Calculated properties

Compound	Case	Method	Remark	Result
adsorbed CH2CHCH2 on the Al/Ir-terminated (110) surface of IrAl	1.02 nm² cell	rev-vdW-DF2	-	work function (3.9 per nm²) 3.68 eV; mean Bader charge per adsorbate (3.9 per nm²) -0.35 e; work function (4.9 per nm²) 4.05 eV; mean Bader charge per adsorbate (4.9 per nm²) -0.31 e; work function (7.8 per nm²) 4.35 eV; mean Bader charge per adsorbate (7.8 per nm²) -0.26 e
IrCl3 adsorbed on Si-terminated IrSi(011) (axes b < a < c)	-	RPBE//rev-vdW-DF2	the same calculation in rev-vdW-DF2 missed its lab check; a bond is so stretched that an adsorbate may be little more than its pieces; some starts fell apart, so it may be short-lived	adsorption energy (negative if bound) -3.36 eV; formation energy (against Ir(s), HCl(g) and H2(g)) -0.52 eV